Within r2SCAN, CCdSc2 in P63/mmc is found to have a bulk elastic modulus of 78 GPa. Within r2SCAN, averaged at 300 K, over all directions, Li2SnGeS4 in Cm is found to have an avg. mh* of 0.67 m_e. Within phonons at Γ and the response to a field (r2SCAN+rVV10), ScSb3Te6 in R-3m (temperature: 900, carriers: electrons, doping: 19) is found to have an εs (AMSET input) of 55.0 and an effective phonon energy for polar optical scattering of 16 meV. A (1 0 -1)-oriented surface of Al2B2Co3 in P2/m was studied in r2SCAN, where its specific surface energy equals 1.88 J m⁻². CuMgSb in Pnma was studied in r2SCAN, where its density ρ equals 5.93 g/cm^3, its energy above the lowest-energy combination of other phases equals 87 meV/atom, its cohesive energy per atom equals 2.96 eV atom⁻¹ and its electronic DOS g(EF) equals 0.06 per eV per atom. CsS3ScZn in Cmcm was studied in r2SCAN, where its calculated band-gap energy equals 2.46 eV. Within r2SCAN+DMFT at 600 K with a fixed double counting, paramagnetic, from the conductivity under 0.5 eV, Fe8Mn3Si5 in Pm-3m is found to have a ħω_p (DMFT, σ(ω) integrated from 0 to 0.5 eV) of 2.43 eV. Ge4Na3Pt4 in I-43m was studied in r2SCAN, where its electron-phonon resistivity at 300 K equals 27.4 uOhm cm. Within r2SCAN, rock-salt LaS in Fm-3m is found to have a net magnetic moment μ of 0.00 Bohr magnetons per atom. Ga2Mg2S4Se in P-3m1 was studied in r2SCAN+rVV10, where its modulus of rigidity equals 27 GPa and its E equals 67 GPa. CuGaSSe in Cc was studied in r2SCAN, where its clamped-ion permittivity ε∞ computed with the r2SCAN functional equals 8.29. GaPd3Sc2 in P-3m1 was studied in r2SCAN, where its bulk elastic modulus equals 132 GPa. Within r2SCAN, the (111) surface of MnRhZn6 in Fm-3m is found to have a specific surface energy of 1.06 J m⁻². Within r2SCAN, MnCo2Al4 in I4/mmm is found to have a volume per atom of 12.6 Å^3/atom. The (21-30) surface of LuAuO2 in P63/mmc was studied in r2SCAN, where its specific surface energy equals 1.04 J m⁻². Within r2SCANh, Mg3MoN4 in Pmn21 is found to have a formation energy of -0.99 eV atom⁻¹.